Compound & Symmetry & Case & Theory & Result \\
\hline
BeAg₂GeTe₄ & #82 & temperature: 300 & derived from AMSET without the carriers' screening of phonons (r2SCAN's bands fitted to HSE06's, with spin-orbit coupling), and from the phonons' Boltzmann equation (r2SCAN) & peak p-type ZT at 900 K with the lattice thermal conductivity scaled from 300 K 2.05 \\
GaYPr₈ & #164 & - & r2SCAN & average volume per atom 35 A^3/atom \\